With SevenNet-0+D3(BJ) (machine-learned potential), we obtain for LaNbO4 (space group P-4m2) (remark: doubtful) a formation energy of -2.9 eV/atom.
With r²SCAN+rVV10, we obtain for tetragonal ordered Mg0.5Cd0.5Se (space group I-42d, #122) (remark: doubtful: it includes the strain energy of another functional's geometry) a formation energy of -1.1 eV/atom.
When ClLi (cubic, Fm-3m) is measured, the formation enthalpy is -408.8 kJ/mol, or -2.118 eV/atom (298 K). With PET-OMAD-S (machine-learned potential), we obtain for B3 ClLi a formation energy of -1.9 eV/atom.
Calculations on cubic Cu3O4Zn (space group Pm-3m, #221) with DFT (LDA) (remark: doubtful: it includes the strain energy of another functional's geometry) yield a formation energy of -1.0 eV/atom.
As measured, RuZr (Pm-3m) has a formation enthalpy of -150 kJ/mol (calorimetry). Calculations on CsCl-type RuZr with DFT-PBE yield a formation energy of -0.6 eV/atom.
With PBE+D3, we obtain for trigonal Au2CdGeO4 (space group P-3m1, #164) (remark: doubtful: it includes the strain energy of another functional's geometry) a formation energy of -0.5 eV/atom.
With PET-OMat-S+D3(BJ) (machine-learned potential), we obtain for ZrSiC2 (space group P63mc) a formation energy of 0.0 eV/atom.
With MACE-MPA-0+D3(BJ) (machine-learned potential), we obtain for monoclinic H4MgO4Zn (space group P2/m, #10) a formation energy of -1.6 eV/atom.
With PET-OMat-S (machine-learned potential), we obtain for monoclinic Ag2BiS3 (space group P2_1/c, #14) a formation energy of -0.1 eV/atom.
With PET-OMAD-S (machine-learned potential), we obtain for hexagonal N2TaV (space group P-6, #174) a formation energy of -1.3 eV/atom.
Calculations on orthorhombic Se3Y2 (space group Pnma, #62) with rev-vdW-DF2 yield a formation energy of -2.0 eV/atom.
Calculations on monoclinic CoF9K3Ni2 (space group C2/m, #12) with PBE+U yield a formation energy of -2.7 eV/atom.
Calculations on trigonal AsGaInP (space group P3m1, #156) with DFT-PBE yield a formation energy of -0.3 eV/atom.
With DFT-PBE, we obtain for cubic B2Cu3Ni2Pd5 (space group F-43m, #216) a formation energy of -0.1 eV/atom.
Calculations on orthorhombic AlCuTe2 (space group Amm2, #38) with PBE+D3(BJ) yield a formation energy of -0.1 eV/atom.
Calculations on trigonal C2PbTl2 (space group P-3m1, #164) with rev-vdW-DF2 yield a formation energy of 1.5 eV/atom.
With DFT-PBEsol, we obtain for orthorhombic AlAs2Ga3Sb2 (space group Pmm2, #25) a formation energy of -0.2 eV/atom.
With AM05, we obtain for tetragonal Al2BiLaO6 (space group I-42m, #121) (remark: doubtful: it includes the strain energy of another functional's geometry) a formation energy of -2.7 eV/atom.
Experimentally, H2Ti (I4/mmm) has a formation enthalpy of -144.3 kJ/mol (298.15 K). With LAK, we obtain for epsilon-H2Ti (space group I4/mmm, #139) a formation energy of -0.5 eV/atom.
With DFT-r2SCAN, we obtain for orthorhombic GeO8Si2Ti (space group Imm2, #44) a formation energy of -2.7 eV/atom.
Calculations on monoclinic CuGeO4Sn2 (space group Cm, #8) with DFT-PBEsol (remark: doubtful: it includes the strain energy of another functional's geometry) yield a formation energy of -0.9 eV/atom.
Calculations on trigonal Ge7Si3Sn2 (space group P3m1, #156) with r²SCAN+rVV10 (remark: doubtful: it includes the strain energy of another functional's geometry) yield a formation energy of 0.1 eV/atom.
With r²SCAN+D3(BJ), we obtain for monoclinic ordered W0.25Mo0.75S2 (space group Pm, #6) a formation energy of -0.9 eV/atom.
Calculations on orthorhombic Ge3N8Zr3 (space group Imm2, #44) with DFT-PBEsol yield a formation energy of -0.7 eV/atom.